A Mg-on-In antisite defect in AgMg2InS4 (Cmmm) was studied in a hydrogen-like model (on r²SCAN+rVV10's band mass) (remark: a hydrogen-like estimate), where its acceptor level above the VBM equals 0.01 eV and its ionization energy of the deepest defect level, measured from the nearer band edge equals 0.01 eV.